Calculated properties

compound  space group  theory  ΔH_f [eV atom⁻¹]
Ba₂SiS₃F₂  No. 62  r2SCAN+rVV10  -2.61
lithium thallium bismuth oxide (Li₄TlBiO₆)  No. 5  r²SCAN  -1.53
Na₂Sr₄(O₂)₅  No. 15  r²SCAN  -1.86
aluminum titanium oxide (AlTi₆O₃)  No. 166  r²SCAN  -1.79
hafnium zirconium nitride (Hf₅ZrN₃)  No. 12  r²SCAN  -1.35
intermetallic Ta₅Zn  No. 123  r²SCAN  0.00
BaCuMgInSe₄  No. 82  r²SCAN  -1.16
NaBa₄SiS₄  No. 82  r2SCANh  -1.95
barium technetium bismuth oxide (Ba₃₉TcBi₁₆O₁₆)  No. 42  r2SCAN+rVV10  -1.86
Ru4Ga3Ge4  P-4c2  r²SCAN  -0.30
Sr3Ga3Ge2NbO14  P321  GGA-PBEsol  -2.40
CuCdAlS3  Cm  r²SCAN  -0.89
CsPdRh2Te6  P-31m  r²SCAN  -0.54
Sn₂(AsO₄)(PO₄)(OH)₂·2H₂O  No. 1  r²SCAN  -1.52
calcium titanium nitride (CaTiN₂)  No. 122  r²SCAN  -1.56
LiAg₁₆Hg₆RuSi₈O₃₂  No. 1  r²SCAN  -1.28
thallium niobium oxide (Tl₂Nb₄O₁₁)  No. 12  r2SCAN+rVV10  -2.57
intermetallic SrTi₂Al₂₀  No. 227  r²SCAN  -0.19
lanthanum lutetium titanium oxide (LaLuTiO₅)  No. 62  HSE  -3.53
Pt₃GeBi₅  No. 157  r2SCAN+rVV10  -0.22
Ti3Rh2AgAu  Cmmm  r²SCAN  -0.55
titanium indium nitride (Ti₂InN)  No. 166  r²SCAN  -1.16
intermetallic Ti₂Fe₃Al  No. 194  r²SCAN  -0.31
NiTcSbO₇  No. 147  r2SCAN+U+rVV10  -1.50
ScIn(PO₄)₂  No. 119  r²SCAN  -2.69
Cs₂Li₅SbTe₂  No. 139  HSE06+D3  -1.06
lanthanum niobium oxide (LaNb₃O₉)  No. 165  r²SCAN  -3.09
RhAuAl3  P3m1  r²SCAN  -0.74
barium lanthanum sulfide (Ba₉La₂S₁₂)  No. 12  r2SCAN+rVV10  -2.42
silver beryllium gallium oxide (AgBeGaO₃)  No. 160  r²SCAN  -1.89
Ta8Nb8PbSe7  P4mm  r2SCAN+rVV10  -0.53
LiGeSi3As4  C2/m  r2SCAN+rVV10  -0.18